PbHgSeTe (P3m1) by PBEsol+D3(BJ) => calculated VBM–CBM gap 0.00 eV
ordered Rb0.25Li0.75GaH (Pm) by PBEsol => mean atomic volume 18.1 Å3/atom
Pt2Ag3 (R-3m) by SevenNet-l3i5 (machine-learned potential) => mean atomic volume 16.8 Å3/atom
VCd3 (Pm-3m), -1.5% uniaxial strain along [110], other dimensions held by PBEsol+DMFT (remark: not the ground state) => calculated VBM–CBM gap 0.00 eV
Co5PdPt2 (R3m) by EAM (force field) => G_H 61.50 GPa, aggregate Young's modulus Y (VRH) 167.6 GPa, single-crystal elastic constant C11 303.1 GPa, single-crystal elastic constant C12 163.5 GPa, single-crystal elastic constant C13 148.8 GPa, single-crystal elastic constant C33 302.4 GPa
LaNiIn (P-62m) by vdW-DF2 => calculated VBM–CBM gap 0.00 eV
Ti2Ru6C (Fm-3m) by PET-MAD-S 1.6 (machine-learned potential) => ΔH_f -0.30 eV per atom
anti-CdCl2-type Cs2O (R-3m), +1.5% biaxial strain in the (0001) plane by r2SCAN+D3(BJ) => energy difference ΔE with respect to the unstrained lattice 1.103 meV per atom, mean biaxial stress (tension positive) 0.373 GPa